- Eu4Bi2O (I4/mmm): TASK largest on-site spin moment 6.618 μB
- Mo2Ni3Pt3 (R-3m), 1 + 1 superlattice: r²SCAN (remark: doubtful) largest on-site spin moment 1.343 μB
- EuFCl (P4/nmm): mTASK largest on-site spin moment 6.755 μB
- ErVS4 (I41/amd): r²SCAN largest on-site spin moment 2.786 μB
- FeCl2, sheet, two layers, parallel, Cl over a deeper Cl: HSEsol (remark: doubtful: the run may have ended in a false, metastable or unconverged electronic or spin state) largest on-site spin moment 3.658 μB
- Sr2FeRuO6 (Fm-3m): HSE largest on-site spin moment 4.138 μB
- MoBO4 (I-4): GGA-PBEsol largest on-site spin moment 0.438 μB
- Ce2CuAgO2S2 (P21/m), 2 + 2 superlattice: GGA-PBEsol largest on-site spin moment 0.722 μB
- Fe2CoNi (Pmmm): GGA-PBEsol largest on-site spin moment 2.581 μB
- NaCuMnTeSe (P3m1), 2 + 2 superlattice: vdW-DF-C09 largest on-site spin moment 4.390 μB
- Mn2CoAl (F-43m): TASK largest on-site spin moment 3.774 μB
- Cu2CrSbTe4 (R-3m), 1 + 1 superlattice: optB88-vdW largest on-site spin moment 3.106 μB